Calculated properties

1. α-cristobalite SiO2(101) surface with 4.9 single silanols/nm², etch step (*O)2SiCl2 + Cl2(g) → (*O)SiCl3 + *OCl (Cl2 breaking the Si-O back bond; once the site has reacted with 1 HCl), 1.63 nm² supercell: HSE06-D3(BJ)//r2SCAN+rVV10 with a ωB97M-V cluster correction (remark: not checked against measurements) adsorption energy before reaction (negative if bound) -0.34 eV, reaction energy (from the separated reactants to the product) 1.29 eV